compound	case	functional	remark	result
reactant complex of the gas-phase ligand exchange Rh(MeCp)(chd) + Al(CH3)3 → Rh(CH3)(chd) + Al(MeCp)(CH3)2	singlet; chd: 1,3-cyclohexadiene	PW6B95-D3(BJ)//ωB97X-D3(BJ)	not checked against measurements	ΔH(298 K) relative to separated reactants -35.3 kJ mol⁻¹
a-Si2N2O with 1.7 NH2/nm², 3.4 OH/nm² and 3.4 NH/nm²	O atom (bonded to C, and to Si of the surface) of intact adsorbed hexafluoroacetylacetone (enol), coverage 0.85 × 10¹⁴ cm⁻²	HSE06 ΔSCF on r2SCAN+rVV10 geometries	not checked against measurements; one small patch, and a learned potential made the glass; the surface is metastable, as it has a lower form; at best metastable, as a reacted form is lower	core-level O 1s binding-energy shift relative to O bonded to C in gaseous Hhfac -1.67 eV